Computed values

GeWO₄ [P2₁3, No. 198]; r²SCAN; ΔH_f: -1.89 eV/atom
ZnSc₂Ga₂O₇ [P6₃mc, No. 186]; r²SCAN; incompressibility: 193 GPa
Ge2SiO6 [P42/mnm], (101) surface; r²SCAN; surface formation energy: 1.41 J m⁻²
Sc₁₈Hf₄Zn₄₁ [P1, No. 1]; r²SCAN; modulus of rigidity: 58 GPa; elastic modulus: 143 GPa